Calculated properties

In2TeO6 [P4_2/mnm, No. 136] by r²SCAN -> atomic volume 12 A^3/atom
HAsO2 [Pna2_1, No. 33] by r²SCAN+rVV10 -> bulk modulus B_0 16 GPa
Pt3NiSi4 [P2_1/m, No. 11] by r²SCAN -> net magnetization 0.0 Bohr magnetons per atom
IrHfCa [P4/nmm, No. 129] by r²SCAN -> formation energy from the elements -0.7 eV/atom
zinc-blende BePo (1 1 0) [F-43m, No. 216] by r²SCAN -> ionization energy 4.9 eV
R-Nb2O5, temperature: 80 by r²SCAN -> c-axis lattice thermal conductivity at 80 K from the Boltzmann transport equation with r2SCAN 57.83 W/mK
inverse perovskite InTi3C by r²SCAN -> formation energy from the elements -0.6 eV/atom
Ra2Sn [Pnma], (010) surface by r²SCAN -> surface energy γ 0.5 J/m^2
V2U2O11 [P2_1/c, No. 14] by Boltzmann equation in r²SCAN -> wave-like tunneling fraction of the lattice thermal conductivity at 300 K from the Boltzmann transport equation with r2SCAN 31.79 %, lattice thermal conductivity anisotropy ratio κ_max/κ_min at 300 K (BTE, r2SCAN) 2.05, lowest principal lattice thermal conductivity at 300 K from the phonon Boltzmann equation with r2SCAN force constants 0.82 W/mK, average phonon broadening relative to mode frequency at 300 K from the BTE with the r2SCAN functional 5.97 %, orientation-averaged phonon thermal conductivity at 300 K from r²SCAN Boltzmann transport calculations 1.35 W/mK
Sc4GeTe3 (3 1 -1) [C2/m, No. 12] by r²SCAN -> work function φ 3.5 eV
AgMg2InTe4 [I-42m] by HSE -> computed minimum direct band gap 2.06 eV
CoLaN3 [P2_1/c, No. 14] by r²SCAN -> atomic volume 15 A^3/atom